Calculated properties

compound, symmetry, theory, remark, magnetic moment per atom [Bohr magnetons per atom]
Ge2NbO6, R-3m, DFT-r2SCAN, the magnetic order is undecided, 0.05
AgAsLi2, Cmcm, r2SCAN+rVV10, -, 0.00
HfMo2O5, Cc, DFT-r2SCAN, -, 0.00
AlCaN5Sr2W, P1, DFT-r2SCAN, -, 0.00
Bi2FeO6Pd, P21/c, r2SCAN+U+rVV10, -, 0.00
Bi4Se5, P4/mmm, r2SCAN+rVV10, -, 0.00
Ni2S4Zr, P63/mmc, r2SCAN+rVV10, -, 0.00
B2W, Pnma, DFT-r2SCAN, -, 0.00
Ag2Ir2O5, R-3m, DFT-r2SCAN, -, 0.19
CoHfS3, Pnma, r2SCAN+rVV10, -, 0.00
AuGeSe3, P-1, r2SCAN+rVV10, -, 0.00
Mg2S2SeZn, Cmc21, DFT-r2SCAN, -, 0.00
F3GaZn, R-3c, DFT-r2SCAN, -, 0.00
La2P4Zn3, Pmn21, r2SCAN+rVV10, -, 0.00
AgNaO2Sb2Th2, P-4m2, DFT-r2SCAN, -, 0.00
P3Re2RuZn2, Pnma, r2SCAN+rVV10, -, 0.00